binary-encounter-Bethe (BEB) theory on Hartree-Fock orbitals with an ωB97M-V threshold gives gaseous Hf(NiPr2)(OMe)3 (name: (diisopropylamido)trimethoxohafnium) (remark: not checked against measurements) a total electron ionization cross section at 50 eV of 31.8 Å², a total electron ionization cross section at 70 eV of 34.4 Å², a total electron ionization cross section at 100 eV of 34.1 Å², a total electron ionization cross section at 200 eV of 27.7 Å², a total electron ionization cross section at 500 eV of 16.5 Å² and a total electron ionization cross section at 1000 eV of 10.1 Å². transition-state theory on r²SCAN+rVV10 gives an In adatom on Ta(110) (remark: this method missed its lab check on barriers) an adatom hop rate per path along the easy diffusion direction at 25 °C of 7.5e+09 s⁻¹, an adatom hop rate per path along the easy diffusion direction at 100 °C of 2.3e+10 s⁻¹ and an adatom hop rate per path along the easy diffusion direction at 250 °C of 7.8e+10 s⁻¹. r²SCAN+rVV10 predicts that the etch step ClF3(g) → ClF (near the surface, with no covalent bond to it) + F (held as an anion, near the surface but with no covalent bond to it) + F (on the site's own Si), with the surface's Si-Si parted (the first reaction of ClF3 near the Si-Si dimer bond of (*Si)2(*SiCl)SiCl) on Si(100)-(2×1), with one Cl on each dimer atom (1.18 nm² cell) (remark: not checked against measurements) has an E_ads = E(surface + reactant) − E(surface) − E(reactant) of -0.29 eV. HSE06-D3(BJ)//r²SCAN+rVV10 gives the reaction OH* + CF3COOH → O2CCF3* + H2O (surface group's replacement) on hydroxylated MgO(111), with 13.1 bridging OH per nm² (0.91 nm² cell) (remark: not checked against measurements; a barrierless path may exist; a higher saddle may lie on the way; a lower path may exist; the saddle covers only a later part of the step; the saddle covers only part of the step; the saddle may be that of another motion) a reverse reaction barrier measured from an intermediate of 1.00 eV. PBEsol on r²SCAN geometries gives a sodium substitutional (Na_Ti) in titanium (Ti) [P6₃/mmc] (remark: not checked against measurements) an E_sol(Na) vs. bulk Na of 2.42 eV. ωB97X-D3(BJ) gives the homogeneous gas reaction in which AlF₃ and SiH(CH₃)₃ swap ligands to yield AlHF₂ and SiF(CH₃)₃ a length of the reacting Al–F bond in the first reactant of 1.64 Å, a Mayer bond order (MBO) of the reactive Al–F bond in the first reactant of 1.15, an Al Hirshfeld charge (first reactant) of 0.86 e, an internuclear distance of the reacting Si–H bond in the second reactant of 1.49 Å, a Mayer bond order of the reacting Si-H bond in the second reactant of 0.94 and a net atomic charge of Si in the second reactant from Hirshfeld analysis of 0.36 e. r²SCAN+rVV10 + harmonic transition-state theory on rescaled r²SCAN geometries and vibrations gives boron interstitial migration in tungsten monocarbide (WC) [P6̄m2] (kick-out of C by B, fastest direction within the (001) plane, 1 bar each of B₂H₆ and H₂, dilute limit, no compound formation) (remark: not checked against measurements; a lower path may have been missed) a base-10 logarithm of the permeability in atoms per meter per second at 100 °C of -42.8. r2SCAN gives an O atom (bonded to 2 Ga and 2 Zn; to 2 Ga and 1 Zn without the defect; 3.83 Å from the defect) at an O vacancy with one H 2.2 Å away (charge -1; as H on metal; the missing O was bonded to 2 Ga and 1 Zn; the metals nearest to the vacant site are Ga at 1.6 Å, Zn at 1.7 Å, Ga at 2.7 Å, Zn at 3.1 Å and Zn at 3.2 Å) in amorphous In-Ga-Zn-O (In:Ga:Zn = 1:1:2) (remark: such values missed their lab check; a learned potential made the glass; metals trap two of the electrons, and in HSE06 such forms are almost never as stable as charge +1; includes a lasting rearrangement of the glass) a NQCC C_Q for ¹⁷O of -2.79 MHz and a quadrupole asymmetry parameter η of 0.65. harmonic transition-state theory on RPBE//rev-vdW-DF2 gives breakdown of SiH₂(CH₃)₂ already adsorbed on nickel (111) into SiH₂CH₃* and CH₃* (remark: the path may rise further; it probably has a faster way to split; only an estimate, as no saddle converged; further bonds break past the saddle; the reactant is unbound in this method, so this means little) a log10 of the rate constant of the forward reaction in s⁻¹ at 200 °C of 10.4, a log10 of the rate constant of the forward reaction in s⁻¹ at 300 °C of 10.7 and a log10 of the rate constant of the forward reaction in s⁻¹ at 400 °C of 10.8. HSE06 ΔSCF on r²SCAN geometries predicts that an In atom (neighbours O at 2.00, 2.03, 2.05 and 2.12 Å; nearest metal Ga at 3.13 Å; 2.39 Å from the defect) at an O vacancy (charge +2; the missing O was bonded to 3 In and 1 Zn; nearest metals Zn at 2.1 Å, In at 2.3 Å, In at 2.4 Å, In at 2.6 Å and Ga at 3.8 Å) in amorphous In-Ga-Zn-O (In:Ga:Zn = 3:1:1) (remark: not checked against measurements; a learned potential made the glass; without the cell's charged background, about 0.2 eV higher per unit of positive charge) has an In 3d chemical shift in binding energy, referenced to the average of all In sites in the defect-free film of 0.95 eV. r2SCAN predicts that a free-standing (110) slab, 0.83 nm thick, of hafnium disilicide (HfSi₂) [Cmcm] (14-layer slab, Si-terminated on both sides, outermost Si–Si interlayer spacing 0.38 Å before relaxation) (remark: not checked against measurements) has an energy ΔE above the bulk crystal at T = 0 K with diamond-phase Si as the reservoir for atoms in excess of stoichiometry of 0.423 eV/atom and a nominal-area surface energy γ (0 K, excess atoms at the chemical potential of bulk Si in the diamond structure) of 1.74 J/m2. HSE06 on r²SCAN geometries predicts that an O atom (bonded to 2 Ga and 1 Zn; 3.95 Å from the defect) at an O vacancy (charge +2; the missing O was bonded to 2 Ga and 1 Zn; nearest metals Zn at 1.9 Å, Ga at 2.5 Å, Ga at 2.8 Å, Ga at 2.8 Å and Ga at 3.2 Å) in gallium zinc oxide (amorphous, 2 Ga per 1 Zn) (remark: such values missed their lab check; a learned potential made the glass) has a NQCC C_Q for ¹⁷O of 4.98 MHz.